First-principles data

## RuNi2Cu (space group P4/mmm), (110) surface, 5.4 Å film
GGA-PBEsol results
density of states within about 0.2 eV of the Fermi level: 1.334 states/eV per atom

## W11MoTa24 (space group No. 8)
DFT-LDA results
density of states within about 0.4 eV of the Fermi level: 0.928 states/eV per atom

## (100) Al2Y4O surface (space group No. 139), 9.1 Å thin film
r2SCAN meta-GGA results
surface energy: 1.17 J/m2

## (110) Ga2AsSb surface (space group No. 122), 8.4 Å thin film
HSE06 hybrid DFT results
ionization energy: 5.10 eV

## Sc10Ge4N3 (space group I4/mmm), neutral Ge vacancy (12-fold site), 34-atom cell
HSE06 hybrid DFT results
density of states within about 0.4 eV of the Fermi level: 0.547 states/eV per atom

## MoNb14Ta (space group No. 123), neutral antisite Mo on the Nb sublattice (site 4 of 5), 32-atom supercell, referenced to the pure elements
HSE06 hybrid DFT results
remark: doubtful: it includes the strain energy of another functional's geometry
formation energy: -0.23 eV

## Zn5CdSe3Te3 (space group No. 8)
HSE06 hybrid DFT results
calculated widest gap near the Fermi level: 1.897 eV
calculated gap between filled and empty levels: 1.897 eV

## PbRh16Ge11Si4 (space group No. 8)
WC results
density of states within about 0.4 eV of the Fermi level: 0.447 states/eV per atom

## PdPtLa2P2 (space group No. 187)
r2SCAN meta-GGA results
lattice constant a: 4.248 Å
lattice constant c: 8.128 Å

## (100) ZnCoRhTa surface (space group No. 119), 6.0 Å thin film
HSE12+SOC results
work function: 4.55 eV

## (100) RuWV4 surface (space group No. 65), 8.4 Å thin film
r2SCAN meta-GGA results
work function: 4.72 eV

## V2MoGe6 (space group C222), (001) surface, 6.6 Å film
GGA-PBEsol results
net magnetic moment: 0.36 μB/atom

## UAl2 (space group Fd-3m), Lu substituting for U, 1 in 8
GGA-PBEsol results
density of states within about 0.4 eV of the Fermi level: 1.703 states/eV per atom
spin polarisation near the Fermi level: 42.06 %
net spin moment of the cell: 15.84 μB
largest spin moment on one atom: 1.924 μB

## Ta2Se, neutral Ta-site vacancy (14-fold site) in a sheet, Se-rich limit, 54-atom supercell
GGA-PBEsol results
remark: doubtful
formation energy: 2.54 eV

## AlGa4InSb6 (space group No. 8)
PET-MAD-S 1.6 (machine-learned potential) results
lowest optical phonon at the zone centre (negative if imaginary): 44.62 cm⁻¹

## CuCoLa2O6 (space group No. 148)
r2SCAN+rVV10 results
remark: doubtful
largest spin moment on one atom: 2.659 μB

## YSc2N3 (space group P4/nmm), (100) surface, 8.2 Å film
r2SCAN meta-GGA results
ionization energy: 2.83 eV

## FeRuSrO6 (space group No. 149), Os replacing Fe, on 1 of 6 sublattice sites
GGA-PBEsol results
remark: doubtful
largest spin moment on one atom: 1.732 μB

## AuSb3Se3 (space group No. 11), Si replacing Sb (next to 2 Au and 3 Se), on 1 of 12 sublattice sites
HSE06 hybrid DFT results
substitution energy: 0.24 eV

## RuLa2CaO6 (space group No. 14), Sn replacing Ca, on 1 of 4 sublattice sites
DFT-LDA results
net spin moment of the cell: 5.998 μB
largest spin moment on one atom: 1.262 μB

## CoMo5Ta6 (space group No. 71), neutral Mo-site vacancy (site 3 of 3), 24-atom supercell, referenced to the pure elements
HSE06 hybrid DFT results
remark: doubtful: it includes the strain energy of another functional's geometry
formation energy: 3.13 eV

## (100) Y2MgBaO5 surface (space group No. 71), 5.6 Å thin film
GGA-PBEsol results
electron affinity: 1.81 eV

## CuNiRhTa (space group No. 119)
DFT-LDA results
density of states within about 0.2 eV of the Fermi level: 0.458 states/eV per atom
mean Fermi velocity: 4.631 10⁵ m/s

## Ba3InSe4Cl (space group I4/mcm), Sn substituting for In, 1 in 4
BEEF-vdW results
net spin moment of the cell: 1.001 μB
largest spin moment on one atom: 0.188 μB